First-principles data

Formula & System & Functional & Remark & Result \\
\hline
Bi at the Cu(111)/TiN(111) coincidence interface with Ti-terminated TiN & substitution at the most open Cu site, coverage one solute per 0.66 nm², 4 and 3 surface cells matched, relative rotation 30°, TiN strained -2.4% and -2.4% & r²SCAN & not checked against measurements; an idealized interface, with no sites tried inside the TiN & segregation energy from a substitutional site in bulk Cu (negative if bound) -0.40 eV \\
Si at the coincidence interface of Cu(111) with Si-terminated 3C-SiC(111) & interfacial solute density of one atom per 0.72 nm², 13:9 surface cells in coincidence at 13.9°, SiC side strained by -1.4% and -1.4% & RPBE & not checked against measurements; an idealized interface, with no sites tried inside the SiC & segregation energy from a substitutional site in bulk Cu (negative if bound) (most stable site) -0.33 eV \\
Co solute atom in the Σ9 (221)/[1-10] symmetric tilt GB of face-centred cubic Cu & solute concentration at the boundary of 1 atom/0.77 nm² & RPBE & the same calculation in r2SCAN missed its lab check & segregation energy from a substitutional site in bulk Cu (negative if bound) (most stable site) 0.00 eV \\
Ru segregant at the Al-terminated Cu(111)/α-Al2O3(0001) coincidence interface & solute occupying the most compressed Cu site, one per 0.72 nm², surface cells matched 13:4, rotated by 13.9°, Al2O3 strained -4.2% and -4.2% & r²SCAN & not checked against measurements; an idealized interface, with no sites tried inside the Al2O3; the cell's two interfaces act on each other across the thin layer & segregation energy from a substitutional site in bulk Cu (negative if bound) 0.31 eV \\
S at the coincidence interface of Cu(111) with bcc Ta(110) & most stable interstitial site, one solute atom per 0.78 nm², matched at 14:10 surface cells, rotated by 10.2°, Ta strained by 3.1% and -2.7% & r²SCAN & not checked against measurements; an idealized interface, with no sites tried inside the Ta & segregation energy from a substitutional site in bulk Cu (negative if bound) -1.47 eV \\
manganese at the coincidence interface joining Cu(111) to a graphene bilayer & substituting on the most open Cu site, one solute atom per 0.66 nm², matched at 12:13 surface cells, rotated by 16.1°, graphene strained by -1.5% and -1.5% & r2SCAN+rVV10 & not checked against measurements; an idealized interface, with no sites tried inside the graphene & segregation energy from a substitutional site in bulk Cu (negative if bound) -0.08 eV \\
S at the Cu(111)/Ta2N(0001) coincidence interface (trigonal Ta2N, Ta-terminated) & interfacial solute density of one atom per 0.72 nm², 13:9 surface cells in coincidence at 13.9°, Ta2N side strained by -1.2% and -1.2% & PBEsol & not checked against measurements; an idealized interface, with no sites tried inside the Ta2N & segregation energy from a substitutional site in bulk Cu (negative if bound) (most stable site) -0.81 eV \\
Sb at the coincidence interface of Cu(111) with β-Si3N4(0001) & one solute atom per 0.50 nm², matched at 9:1 surface cells, rotated by 0°, Si3N4 strained by -0.3% and -0.3% & RPBE & not checked against measurements; an idealized interface, with no sites tried inside the Si3N4 & segregation energy from a substitutional site in bulk Cu (negative if bound) (most stable site) -0.59 eV \\
Ni at the Cu/TaN coincidence phase boundary, (111) plane of Cu against the N-terminated (0001) plane of WC-type TaN & interfacial solute density of one atom per 0.66 nm², 4:3 surface cells in coincidence at 30°, TaN side strained by -0.6% and -0.6% & r²SCAN & not checked against measurements; an idealized interface, with no sites tried inside the TaN & segregation energy from a substitutional site in bulk Cu (negative if bound) (most stable site) -0.15 eV \\
Sn at the coincidence boundary between Cu (111) and hexagonal wurtzite AlN (0001) terminated by Al & substitutional on Cu (1.3 Å from the interface plane, one solute per 0.72 nm²), 13:9 commensurate cells, misorientation 13.9°, AlN strains -2.2% and -2.2% & r²SCAN & not checked against measurements; an idealized interface, with no sites tried inside the AlN & segregation energy from a substitutional site in bulk Cu (negative if bound) -0.39 eV \\
Ga at the Cu(111)/Ru(0001) coincidence interface & one solute per 0.72 nm² of interface, lattice-matched at 13:12 surface cells with a 16.1° twist, mismatch strain of -2.7% and -2.7% taken up by Ru & PBEsol & not checked against measurements; an idealized interface, with no sites tried inside the Ru & segregation energy from a substitutional site in bulk Cu (negative if bound) (most stable site) -0.30 eV \\
Co at the coincidence interface of Cu(111) with Ti(0001) & substituting on the most compressed Cu site, one solute atom per 0.66 nm², matched at 4:3 surface cells, rotated by 30°, Ti strained by -0.6% and -0.6% & r²SCAN & not checked against measurements; an idealized interface, with no sites tried inside the Ti & segregation energy from a substitutional site in bulk Cu (negative if bound) 0.02 eV \\